Calculated properties

When Ga5Al3Se5S3 (P3m1) is calculated with rev-vdW-DF2, the theoretical widest DOS gap near the Fermi level EF is 1.042 eV and the theoretical energy gap between occupied and unoccupied states is 1.042 eV. When Ta2CoRu3 (R-3m) is calculated with PET-OMat-S (machine-learned potential) (remark: doubtful: the cell and its end members may not have kept one structure), the energy relative to the composition-weighted average of TaCo2 and TaRu2 in their Fd-3m forms is -12.33 meV atom⁻¹.